First-principles data

At the DFT-HSE06 level, Al2KNbO6 in C2/m, #12 shows a theoretical bandgap energy of 4.87 eV.

At the DFT-r2SCAN level, ordered In0.5Al0.5N in Pmn2_1, #31 (+1.6% uniaxial strain parallel to [010]) shows a distance from N to its farthest first-shell neighbor of 2.186 Å and a mean ε_trans of -0.499 %.

At the DFT-HSE06 level, PYZn in P-6m2, #187 shows a ΔHf of -0.91 eV/atom.

At the r2SCAN+SOC level, Pb5Si3 in Cm, #8 (cell parameters taken from Sn5Si3) shows a D(E) averaged from about 0.2 eV below to about 0.2 eV above EF of 0.088 states/eV per atom.

At the PET-OMat-S (machine-learned potential) level, CaIrMnSi2 in I-4m2, #119 shows a G_VRH of 67.65 GPa, a Hill-averaged Young's modulus of 169.4 GPa, a C11 of 204.8 GPa, a C12 of 64.49 GPa, a C13 of 78.68 GPa and a C33 of 173.4 GPa.

According to optB86b-vdW, BaAg2InSn in I-4m2 has a ΔHf of -0.34 eV/atom.

At the AM05 level, AuBa3SrZn in Pmm2, #25 (remark: doubtful: it includes the strain energy of another functional's geometry) shows a formation energy referenced to the P4/mmm phases of Sr4ZnAu and Ba4ZnAu of -1.546 meV/atom.

At the DFT-PBEsol level, Br4I2InNaSr2 in P1, #1 (under 0.5 GPa) shows a theoretical bandgap energy of 3.15 eV.